First-principles data

formula, system, method, binding energy of the two layers [J/m²]
LaFI₂, "two-dimensional crystal, two monolayers stacked with a 180° twist, iodine above fluorine", PET-MAD-S 1.6+D3(BJ) (machine-learned potential), 0.232
silicon(IV) sulfide, "two-dimensional crystal, parallel-stacked bilayer, S on top of S", r2SCAN+D4, 0.155
Ca₂In₂S₅, "two-dimensional crystal, parallel-stacked bilayer, S on top of S", r2SCAN+rVV10, 0.128